{"compound": "fcc iridium", "space_group": "#225", "system": "neutral lattice vacancy (Vac_Ir), 27 atoms/cell", "method": "DFT-PBEsol", "average outward relaxation of the first-neighbor shell around the defect [Å]": -0.029, "largest displacement of a host atom [Å]": 0.029}